According to RPBE//rev-vdW-DF2, BCl adsorbed on the Mo(110) surface (remark: the same calculation in rev-vdW-DF2 missed its lab check) has a reaction energy to form it from the gases BH3, HCl and H2 of -1.97 eV.

According to r2SCAN, O at an interstitial site in a-InGaZnO4 (at a site where it rests at charge 0 as a peroxide ion, with O bonded to Ga at 1.94 Å, Ga at 2.32 Å, and O bonded to Ga at 1.89 Å, Zn at 2.27 Å, Zn at 2.36 Å, Fermi level at the conduction band minimum, against ½O2) (remark: a learned potential made the glass; not checked against measurements, and a related check on crystals missed; a single hole may be bound too weakly; one site in one model) has a formation energy in charge state -1 of 0.30 eV.